First-principles data

DFT (r2SCAN) run on CN3Y8 [R-3m, no. 166], Y-site Ta (next to 3 N), substitution level 1/32 finished: N(E) within ~0.4 eV of E_F = 0.686 states/eV per atom